Computed values

r²SCAN predicts that InAl4As4Sb (space group I-4m2) (at 2 GPa) has an optical transition energy (median) of 4.544 eV. LDA gives OTi₆ (space group P3̄1m) (+2% strain along [0001], no Poisson relaxation) an electronic density of states near the Fermi level (within about 0.2 eV) of 0.818 states/eV per atom. vdW-DF-C09 predicts that CdS (space group P6₃mc) has an electron effective mass of 0.12 m_e. As measured, CdS (phase not stated) has an electron mass of 0.21 m_e (weighted average over directions). r²SCAN gives Ru2CoAgAl6 (space group Amm2) (at 5 GPa) an electronic density of states near the Fermi level (within about 0.2 eV) of 0.347 states/eV per atom. PET-OMat-S (machine-learned potential) gives FeGeLi₂Se₄ (space group Pmn2₁) a formation energy from the elements of -0.62 eV per atom. vdW-DF2 gives AlCu₃Pt₄ (space group I4/mmm) a formation energy from the elements of -0.46 eV per atom. r²SCAN predicts that Al₃NiZr₂ (space group R3̄m) (in the Zr₂Fe₃Ni lattice) has an electronic density of states near the Fermi level (within about 0.2 eV) of 0.811 states/eV per atom. HSE predicts that InO₈P₂Ta (space group C2/m) has a formation energy from the elements of -2.41 eV per atom. optPBE-vdW gives CoFe₁₄Ga (space group Cmmm) a magnetic moment per atom of 2.06 μB per atom. LDA gives PSb₃Zn₂ (space group Cmc2₁) (remark: doubtful: it includes the strain energy of another functional's geometry) a formation energy from the elements of 0.11 eV per atom. r²SCAN predicts that CaNb₂O₈Zr (space group I4̄m2) (shear strain of +3% between the [110] and [001] directions) has a strong optical absorption onset E_onset at 10 μm⁻¹ of 4.724 eV, a 589 nm reflectivity of 13.54 %, a real part of the complex refractive index at 589 nm of 2.164, an extinction coefficient κ (λ = 589 nm) of 0.000, a real part of the complex refractive index at 193 nm of 2.513 and an extinction coefficient κ (λ = 193 nm) of 1.076. r2SCAN+rVV10 predicts that SeSiV (space group P4/nmm) has a mean atomic volume of 16.7 Å^3/atom. r2SCAN+D3(BJ) gives GaInSTe (space group Pm) (0% unlike-species pairs, Pm ordering) a ΔE relative to the Pm ordered structure (100% unlike pairs) of 9.924 meV/atom. rVV10 gives C₈H₇SbO₂ (space group P2₁) a calculated energy gap of 1.94 eV. LDA gives Ca2CdPt4Ge3 (space group P-4m2) an electronic density of states near the Fermi level (within about 0.2 eV) of 0.553 states/eV per atom. HSE06@PBE gives CdMgSe₂ (space group P3m1) (shear strain of +1.2% between the [112̄0] and [11̄00] directions) a calculated energy gap of 2.06 eV.